First-principles data

CaNi2Si in P6_3/mmc, #194 / DFT-HSE06 (remark: doubtful: it includes the strain energy of another functional's geometry) / formation energy: -0.5 eV per atom
Cd3STeSe in Cm / DFT-r2SCAN / volume per atom: 30 Å3/atom
NiCu in Pm-3m / WC / magnetic moment per atom: 0.1 μB/atom
PbSnSeTe in P2/m, #10 / DFT-PBEsol / formation energy: -0.4 eV per atom
CdZnSeTe in R3m, +1.6% biaxial strain in the (10-10) plane / DFT-PBEsol / volume per atom: 29 Å3/atom
LiBiOSe in P4/nmm, #129, -2.25% (001) biaxial strain / SevenNet-l3i5+D3(BJ) (machine-learned potential) / volume per atom: 17 Å3/atom
Sr4SSe3 in R-3m / DFT-HSE06 / computed E_g: 3.1 eV
LiLa2RuO6 in C2/m, #12 / DFT-HSE06 (remark: not the ground state) / computed E_g: 2.3 eV
CdSb2 in P-3m1 / MS2 / electronic DOS in a window of about ±0.2 eV centered on the Fermi energy: 0.408 states/eV per atom / Fermi velocity averaged over the Fermi surface: 9.040 10⁵ m/s
RhCu2Al4 in I4/mmm, #139 / DFT-r2SCAN / volume per atom: 14 Å3/atom
Ir4SO3Cl4 in P3m1, #156 / r²SCAN+D3(BJ) / effective mass of electrons: 0.77 m_0
TiRh2Zn in P4/mmm, #123 / DFT-PBEsol / compression modulus: 209 GPa